Calculated properties

According to RPBE, a Si dangling bond (backed by two Ge and one O) near the interface of HfO2/SiO2 on Si0.75Ge0.25(001) strained to Si (0.4 Å into the Si0.75Ge0.25 from interface 4, the lower (001) face of Si0.75Ge0.25 against SiO2, total charge 0, reaction: Si-H + H2S → Si-SH + H2) (remark: one path at one site in one model; not checked against measurements) has an initial-state energy E$_{IS}$ referenced to the isolated neutral passivated dangling bond and H$_2$S(g) of 0.42 eV and a transition state (TS) energy with the non-interacting neutral passivated defect and H$_2$S gas molecule as the reference of 1.85 eV.